DFT results

According to rev-vdW-DF2//r2SCAN+rVV10, the reaction O-H* + Hf(NO3)4 → O-Hf(NO3)3* + HNO3 on hydroxylated m-ZrO₂(-111) with 4.5 bridging OH/nm² (1.33 nm² periodic slab model) (remark: r2SCAN+rVV10 missed its lab check on barriers; a higher saddle may lie on the way; a lower path may exist; the saddle may be that of another motion) has a transition-state energy relative to the separated reactants of -1.54 eV.
According to r2SCAN-D4/SMD//B3LYP-D4 with no outer waters and a literature proton hydration energy, the formation of neutral [In(C₆H₄O₂)(OH)(H₂O)₃] and H⁺ from the [In(C₆H₄O₂)(H₂O)₄]⁺ cation in water (ligand, in any protonation state: catecholate) (remark: the same calculation in ωB97M-V/SMD missed its lab check; the method's mean absolute error on like measurements is 4.0 log units) has a −log Ka at 25 °C of 3.2.
At the optB88-vdW//rev-vdW-DF2 level, the reaction cyclo[CH2CH2CH2CH2CHCH]* → cyclo[CH2CH2CH2CHCHCH]* + H* on N/Ti-terminated TiN(100) (remark: the same calculation in rev-vdW-DF2 missed its lab check) shows an ETS − EIS, with the adsorbed reactant as initial state of 1.30 eV and an ETS − E(gas-phase reactant) of 0.50 eV.
According to RPBE on r2SCAN+rVV10 geometries, lone titanium atom on a free-standing one-layer 1T-PtSe₂ membrane with one missing Se atom in the top face (remark: the same calculation in r2SCAN+rVV10 missed its lab check; a lower state that displaces an atom of the sheet isn't counted) has an E_ads at the most favorable site, referenced to the isolated atom, positive for binding of 5.50 eV.
According to DFT (LDA), ferroelectric orthorhombic (Pca2_1) HfO₂ with 3.12% uncompensated oxygen vacancies (per O site) ((111) film, biaxial misfit strain +2%, Hf₃₂O₆₂ computational cell, one domain, axis 1 longest, P defined relative to fluorite and pointing along axis 3) (remark: not checked against measurements) has an elastic stiffness C44 of 89 GPa, an elastic stiffness C55 of 85 GPa and an elastic stiffness C66 of 127 GPa.
At the r2SCAN+rVV10 level, the zinc-blende phase of GaN in which beryllium substitutes for 2.08% of the cations and oxygen for 2.08% of the anions (relaxed lattice parameters and positions (zero stress), one Ga₄₇BeN₄₇O SQS, no configurational averaging) (remark: not checked against measurements) shows an energy relative to the wurtzite phase of 13.4 meV per formula unit.
At the r2SCAN-D4//PBE0-D3(BJ) level, the gas-phase reaction BMe3 → BMe2 + Me (remark: not checked against measurements) shows a bond dissociation enthalpy at 298 K of 399.6 kJ/mol.
At the DFT-r2SCAN level, the Mo adatom on Mo/Si-terminated A15 Mo3Si(211) (most stable bulk-truncated termination) (remark: not checked against measurements; this ideal face wouldn't be stable in equilibrium) shows an effective attempt frequency ν* (Vineyard) for migration across [01-1] of 7.2 THz and a modulus of the imaginary normal-mode frequency at the saddle-point configuration, across [01-1] of 1.3 THz.